1. Au2SiSTe2 in I4mm, tetragonal: PET-OMat-S (machine-learned potential) softest optical mode frequency at q = 0 (negative if unstable) 29.12 cm-1
2. Bi3La6PTe2 in C2/m, monoclinic: PET-MAD-S 1.6 (machine-learned potential) softest optical mode frequency at q = 0 (negative if unstable) 39.70 cm-1
3. Li3AsSSe3 in Cm, monoclinic: PET-OMat-S (machine-learned potential) softest optical mode frequency at q = 0 (negative if unstable) 57.22 cm-1
4. FeHf3 in Pnma, orthorhombic: MACE-MPA-0 (machine-learned potential) softest optical mode frequency at q = 0 (negative if unstable) 41.68 cm-1
5. C28H22O2S4 in P21/c, at 2 GPa: r²SCAN+D3(BJ) softest optical mode frequency at q = 0 (negative if unstable) 15.55 cm-1
6. Ti2HfP4 in Immm, orthorhombic: MACE-MPA-0 (machine-learned potential) softest optical mode frequency at q = 0 (negative if unstable) 71.72 cm-1
7. TiNbGa2As2 in P4mm: hybrid DFT (HSE06) softest optical mode frequency at q = 0 (negative if unstable) 82.08 cm-1
8. Hg4SeSTe2 in I-4, tetragonal: Stillinger-Weber (force field) softest optical mode frequency at q = 0 (negative if unstable) 55.24 cm-1
9. In3ScC3 in P63/mmc, hexagonal: PET-OMat-S (machine-learned potential) softest optical mode frequency at q = 0 (negative if unstable) 44.23 cm-1
10. ScIn2N3 in P3m1, trigonal: PET-OMat-S (machine-learned potential) softest optical mode frequency at q = 0 (negative if unstable) 51.43 cm-1
11. Au2AgIn in I4/mmm: hybrid DFT (HSE06) softest optical mode frequency at q = 0 (negative if unstable) 70.11 cm-1
12. Pt3Al5 in C2/m: PET-OMat-S (machine-learned potential) softest optical mode frequency at q = 0 (negative if unstable) 39.19 cm-1
13. MnPd2In in I4/mmm: MACE-MPA-0 (machine-learned potential) (remark: doubtful: it relaxed to a cell whose proportions differ from the given one's by over 8%) softest optical mode frequency at q = 0 (negative if unstable) 107.6 cm-1
14. MgRaSbH in P3m1, trigonal: DFT-PBEsol softest optical mode frequency at q = 0 (negative if unstable) 80.89 cm-1
15. ScYSb in I4/mmm, tetragonal: DFT-PBEsol softest optical mode frequency at q = 0 (negative if unstable) 82.91 cm-1
16. TiZnMg2 in P4/mmm: HSE03 softest optical mode frequency at q = 0 (negative if unstable) 151.4 cm-1
17. TiIrCoAl in F-43m: optPBE-vdW softest optical mode frequency at q = 0 (negative if unstable) 179.8 cm-1
18. MgNi2Al in P63/mmc: MACE-MPA-0 (machine-learned potential) softest optical mode frequency at q = 0 (negative if unstable) 98.67 cm-1
19. AlRh3Ni3Ru in R3m, rhombohedral: SevenNet-0 (machine-learned potential) softest optical mode frequency at q = 0 (negative if unstable) 74.07 cm-1
20. BaSb7O9 in P4/mmm: PET-OMAD-S (machine-learned potential) softest optical mode frequency at q = 0 (negative if unstable) -271.7 cm-1
21. Al2SeS in P-6m2, hexagonal: DFT (LDA) softest optical mode frequency at q = 0 (negative if unstable) 24.56 cm-1
22. iron(II) selenate (FeSeO4) in Cmcm, orthorhombic: DFT-PBEsol (remark: not the ground state; doubtful) softest optical mode frequency at q = 0 (negative if unstable) -40.97 cm-1
23. MgAg2Sr2O2Se2 in I4/mmm, tetragonal: DFT-PBEsol softest optical mode frequency at q = 0 (negative if unstable) 50.32 cm-1
24. CuZnAlSe3 in Cm: SevenNet-l3i5 (machine-learned potential) softest optical mode frequency at q = 0 (negative if unstable) 61.28 cm-1